molybdenum (No. 229), atomic N_ads on the (110) face, unreconstructed vicinal (5 4 -1) surface, steps along [1-11], terrace width 11.5 Å, one N per 8.1 Å of step length, N at a mid-terrace site coordinated to 3 terrace Mo by GGA-PBEsol => height above the unrelaxed terrace 1.05 Å, shortest N-Mo distance 1.94 Å
palladium (No. 225), Cd solute atom at the (111) surface, Cd substituting for a mid-terrace surface Pd atom on unreconstructed vicinal (332), close-packed B-type steps (triangular microfacet), terrace width 12.7 Å, one Cd per 8.2 Å of step by GGA-PBEsol => height above the unrelaxed terrace 0.25 Å, shortest Cd-Pd distance 2.75 Å
ruthenium metal (No. 194), atomic N_ads on the (0001) face, A-type step (close-packed, square microfacet) on the unreconstructed stepped (01-19) surface, terraces averaging 10.5 Å in width between alternating A- and B-type steps, N adsorbed in an hcp hollow at the terrace center, coordinated to 3 terrace Ru, 1 N per 8.1 Å of step length by GGA-PBEsol => height above the unrelaxed terrace 0.99 Å, shortest N-Ru distance 1.91 Å
platinum (No. 225), Ag solute atom at the (111) surface, Ag adsorbed at a threefold hcp site on the terrace, one every 8.3 Å along the step direction, unreconstructed (332) vicinal with 12.8 Å wide terraces and close-packed type-B steps (triangular microfacets) by GGA-PBEsol => height above the unrelaxed terrace 2.16 Å, shortest Ag-Pt distance 2.69 Å
copper (No. 225), atomic F_ads on the (100) face, unreconstructed vicinal (9 -1 1) surface, steps along [011], terrace width 11.4 Å, one F per 7.6 Å of step length, F at a mid-terrace site coordinated to 2 terrace Cu by GGA-PBEsol => height above the unrelaxed terrace 1.48 Å, shortest F-Cu distance 1.95 Å